Li₄SnPbS₄Se₂ (Cm, #8)
functional: DFT-r2SCAN
calculated band gap: 1.53 eV

Y5GaAl4 (P4/mmm), (110) surface, 10.1 Å film
functional: DFT-HSE06
calculated band gap: 0.00 eV

CdGa2GeO6 (C2/c), (001) surface, 5.2 Å film
functional: DFT-HSE06
calculated band gap: 3.31 eV

BaNi2Ge (P63/mmc), (10-10) surface, 10.7 Å film
functional: DFT-HSE06
calculated band gap: 0.00 eV

TiMoAl₄ (Imma, #74)
functional: HSE12
calculated band gap: 0.00 eV

rhombohedral lithium niobate (R3c, #161)
functional: DFT-r2SCAN
calculated band gap: 3.99 eV
measured: optical gap 3.9 eV (single crystal, 298 K, approximate, absorption edge near 320 nm, undoped, unreduced)

Ti₄Ge₂SnPb (P2/m, #10)
functional: DFT-HSE06
calculated band gap: 0.00 eV

Ca₃La₄, (101) surface slab, roughly 11 Å in thickness, corresponding to a {771} face of the cubic parent
functional: DFT-PBEsol
calculated band gap: 0.00 eV

Cu2SnS3 (Imm2)
functional: DFT-HSE06
calculated band gap: 0.62 eV

TaS₂H (R3m, #160)
functional: DFT (LDA)
calculated band gap: 1.77 eV

Bi₂O₂ClBr (P4mm, #99), two-dimensional (2D) nanosheet, layer number N = 1
functional: r2SCAN+D3(BJ)
calculated band gap: 2.98 eV

WAlO₄ (Cmmm, #65), (010)-oriented surface, 10.0 Å thick layer
functional: DFT-HSE06
calculated band gap: 0.00 eV

Ti₂Al₃ (P4/m, #83), (110)-oriented surface, 17.7 Å thick layer
functional: DFT-HSE06
calculated band gap: 0.00 eV

Zr₂FePd (P4/mmm, #123), (110)-oriented surface, 6.8 Å thick layer
functional: DFT-PBEsol
calculated band gap: 0.00 eV

CaZn3Al (I4mm), (100) surface, 6.2 Å film
functional: HSEsol
calculated band gap: 0.00 eV

MnAlSi (P4/nmm, #129)
functional: DFT-HSE06
calculated band gap: 0.00 eV

Pb₃TeO₄I₂ (Amm2, #38)
functional: DFT-r2SCAN
calculated band gap: 2.16 eV

Li₂Bi₂SeS (Pm, #6)
functional: DFT-PBEsol
calculated band gap: 0.00 eV

Ag₄SiGeTe₆ (Cm, #8)
functional: B3PW91
calculated band gap: 1.31 eV

Sc4TiAs5 (I4/m)
functional: SCAN+rVV10
calculated band gap: 0.00 eV

BiSe₂Cl₄ (P-1, #2)
functional: vdW-DF-cx
calculated band gap: 1.10 eV

K3Au3As2 (R-3m)
functional: DFT-HSE06
calculated band gap: 1.71 eV

In₂Al₂PSb₃ (Cm, #8), (010)-oriented surface, 10.9 Å thick layer
functional: DFT-HSE06
calculated band gap: 1.28 eV

In₃GaAl₄N₆P₂ (Cm, #8)
functional: DFT-HSE06
calculated band gap: 0.45 eV

NbSn₂TeS₃Se₂ (Cm, #8)
functional: DFT-r2SCAN
calculated band gap: 0.00 eV

GaAlAsSb (Pmm2, #25)
functional: HISS
calculated band gap: 1.49 eV

Ca₂LaZn₂Ga₂ (R-3m, #166), (11-20)-oriented surface, 8.8 Å thick layer
functional: DFT-HSE06
calculated band gap: 0.00 eV

BaAu₂SnSe₄ (I222, #23)
functional: DFT-HSE06
calculated band gap: 1.60 eV

SrAg₂GaS₄ (I-42m, #121), (100)-oriented surface, 6.7 Å thick layer
functional: HISS
calculated band gap: 0.00 eV

AlSiO₃, (10-10) surface slab, around 8 Å in thickness, indices relative to the ordered structure's axes, outermost O exchanged for Te
functional: mBEEF
calculated band gap: 0.94 eV

Zr₅Fe₄Rh (P4/mmm, #123), (110)-oriented surface, 4.5 Å thick layer
functional: DFT-PBEsol
calculated band gap: 0.00 eV

MgRh₄Ge₆ (I-42m, #121), (001)-oriented surface, 13.6 Å thick layer
functional: optPBE-vdW
calculated band gap: 0.00 eV